DFT results

Ga₂BN₂As (#44) / DSH / calculated VBM–CBM gap 1.63 eV
SnSiGe₂C₄ (#24) / GFN1-xTB (tight binding) / calculated VBM–CBM gap 2.28 eV
V2Pd (Fmmm) / HSE / calculated VBM–CBM gap 0.00 eV
HgTlCl (100) surface (#129), 8.7 Å film / TASK / calculated VBM–CBM gap 2.92 eV
Hf₂S (dihafnium sulfide) (#194) / TASK / calculated VBM–CBM gap 0.00 eV
YRh₂Zn₄ (001) surface (#136), 10.3 Å film / DFT-LDA / calculated VBM–CBM gap 0.00 eV
Ba₂CuO₄ (001) surface (#139), 12.8 Å film / r2SCAN+D3(BJ)-ATM / calculated VBM–CBM gap 0.00 eV
MgAg₂Cu, (100)-oriented slab, about 10 Å thick ({110} on the underlying tetragonal axes) / HSE12s+SOC / calculated VBM–CBM gap 0.00 eV
PtNi₂, (010)-oriented slab, about 11 Å thick, with Pd for the outermost Ni / HISS / calculated VBM–CBM gap 0.00 eV
AlNbO₄ (aluminium niobate) (#15) / HSEsol / calculated VBM–CBM gap 4.26 eV
MgSO₄ (magnesium sulphate) (#82) / r²SCAN / calculated VBM–CBM gap 6.41 eV
TiAu2 (I4/mmm), (101) surface, 9.5 Å film / HSE / calculated VBM–CBM gap 0.00 eV